First-principles data

According to DFT-r2SCAN, Ba2Pd3Zn5 [Ibam] has a colour CIELAB (L*) of 84, a colour CIELAB (a*) of -2, a colour CIELAB (b*) of 8 and a colour CIELAB (C*) of 8.
According to DFT-r2SCAN, molybdenum nickel boride (MoNiB) [P2$_{1}$/m, monoclinic] has a colour CIELAB (L*) of 81, a colour CIELAB (a*) of 0.00, a colour CIELAB (b*) of 2 and a colour CIELAB (C*) of 2.
At the DFT-r2SCAN level, magnesium nickel copper germanide (Mg$_{2}$NiCuGe$_{2}$) [Ibam, orthorhombic] shows a colour CIELAB (L*) of 69, a colour CIELAB (a*) of 11, a colour CIELAB (b*) of 3 and a colour CIELAB (C*) of 11.
At the DFT-r2SCAN level, ordered Ba$_{0.25}$Sr$_{0.75}$Pt$_{2}$ [R3m, rhombohedral] shows a colour CIELAB (L*) of 83, a colour CIELAB (a*) of -5, a colour CIELAB (b*) of 13 and a colour CIELAB (C*) of 13.
According to DFT-r2SCAN, Ca2NiSn3 [Fmmm] has a colour CIELAB (L*) of 73, a colour CIELAB (a*) of 4, a colour CIELAB (b*) of 0.00 and a colour CIELAB (C*) of 4.
According to DFT-r2SCAN, intermetallic Mg$_{5}$Ag$_{6}$Ga [Immm, orthorhombic] has a colour CIELAB (L*) of 87, a colour CIELAB (a*) of -2, a colour CIELAB (b*) of -5 and a colour CIELAB (C*) of 5.
According to DFT-r2SCAN, Y2Zn2Sn [P4/mbm] has a colour CIELAB (L*) of 78, a colour CIELAB (a*) of -2, a colour CIELAB (b*) of 4 and a colour CIELAB (C*) of 5.
According to DFT-r2SCAN, strontium copper silver nitride (Sr$_{4}$CuAgN$_{2}$) [Amm2, orthorhombic] has a colour CIELAB (L*) of 73, a colour CIELAB (a*) of 0.00, a colour CIELAB (b*) of 6 and a colour CIELAB (C*) of 6.